Calculated properties

Task: estimate the GGA-PBEsol result for TaAg3SSe3 (space group #160) (-2.25% (0001) biaxial strain, out-of-plane dimension fixed) (remark: without LO-TO splitting).
Answer: highest optical phonon frequency at Γ 377 cm⁻¹

Q: What does r²SCAN give for Al2Ag6Ca3Sr (space group #160)?
A: The density of states within about 0.4 eV of the Fermi energy is 0.480 states/eV per atom.

Q: What does GGA-PBEsol give for delafossite CuAlO2 (space group R-3m) (-3% biaxial strain in the (11-20) plane)?
A: The theoretical bandgap energy is 2.3 eV.

Task: estimate the r²SCAN+D3(BJ)-ATM result for Heusler InPd2Hf.
Answer: density of states within about 0.2 eV of the Fermi energy 0.548 states/eV per atom and average band velocity magnitude at E_F 4.880 10⁵ m/s

Task: estimate the rVV10 result for Ca2ICl3 (space group #8).
Answer: volume 31 Å^3/atom

Q: What does GGA-PBEsol give for Hf2N2O (space group #139) (remark: without LO-TO splitting)?
A: The highest optical phonon frequency at Γ is 811 cm⁻¹.

Task: estimate the CHGNet 0.3.0 (machine-learned potential) result for Al2Co3Ge2 (space group #71) (ε_biax = -1% in the (100) plane).
Answer: volume 13 Å^3/atom

Q: What does GW (G0W0 from r²SCAN) give for Zn3SSe2 (space group #119) (+2.4% (001) biaxial strain, out-of-plane dimension fixed)?
A: The theoretical minimum direct band gap is 2.576 eV.